formula; symmetry; case; theory; remark; result
4H-SiC; P63mc; Ti on Si's site next to interstitial N, 4H polytype, charge -1, Cs symmetry, local vibrational mode: the 2nd highest of 4, an asymmetric Si-N-Ti stretch; r2SCAN; -; "isotopic shift in harmonic frequency on replacing the defect's ¹⁴N with ¹⁵N -15.0 cm⁻¹; isotopic shift Δω in the harmonic approximation (¹³C relative to ¹²C at a site 1.38 Å from the N of the defect) -13.0 cm⁻¹"
elemental silicon; -; O at an interstitial site complexed with N at an interstitial site, charge -1, Cs symmetry, local vibrational mode: the 2nd highest of 5; r2SCAN; -; "harmonic ¹⁶O → ¹⁸O isotope shift for the defect O atom -5.1 cm⁻¹; isotopic shift in harmonic frequency on replacing the defect's ¹⁴N with ¹⁵N -25.3 cm⁻¹"
monoclinic hafnium dioxide; #14; Hf-site Y complexed with Hf-site Si, charge -1, C1 symmetry, local vibrational mode: the 2nd highest of 3, mainly a stretch of O-Si; r2SCAN; "its lab check passed, but had no case like this; the structure may be metastable in r2SCAN"; "change in harmonic wavenumber when the defect's silicon-28 atom is replaced by silicon-30 -7.7 cm⁻¹; harmonic isotopic shift on replacing ¹⁶O with ¹⁸O at a site 1.64 Å from the defect's Si -27.3 cm⁻¹"
alpha-quartz silicon dioxide; #154; Si-site Mg complexed with Si-site C, charge -2, C1 symmetry, local vibrational mode: the 2nd highest of 4, mostly of atoms other than the defect's C, in a phonon gap; r2SCAN; its lab check passed, but had no case like this; harmonic isotope shift ν(¹³C) − ν(¹²C) for substitution of the defect C atom -3.1 cm⁻¹